Calculated properties

At the mBJ level, LuBiAl2O6 (R3) (-2.4% biaxial strain in the (0001) plane) shows a mh* (harmonic average over directions) of 1.794 mₑ.
At the LDA level, BaSrZr2O6 (Amm2) (remark: doubtful) shows a mh* (harmonic average over directions) of 1.287 mₑ.
At the MS2 level, an ultrathin sheet of ZrSSe (on the lattice of SnSSe) shows a mh* (harmonic average over directions) of 0.237 mₑ.
According to r2SCAN+D3(BJ), CdZnCl2Br2 (Cm) (+2% biaxial strain in the (100) plane) (remark: doubtful) has a mh* (harmonic average over directions) of 1.429 mₑ.
At the PBE level, Ge2O3 (Cmcm) shows a mh* (harmonic average over directions) of 1.683 mₑ.
According to r2SCAN, InAl3P2As2 (Pmm2) (+0.8% uniaxial strain along [100]) has a mh* (harmonic average over directions) of 0.299 mₑ, an E_strain of 0.525 meV atom⁻¹ and an axial stress under uniaxial loading (tensile positive) of 0.921 GPa.
At the PBE level, K4BePAs (R3m) (+1.12% shear strain between [1-100] and [0001]) (remark: doubtful) shows a mh* (harmonic average over directions) of 2.653 mₑ.
According to PBEsol, Sc2GaIn3N6 (Cm) (-1% biaxial strain in the (100) plane) (remark: doubtful) has a mh* (harmonic average over directions) of 0.490 mₑ.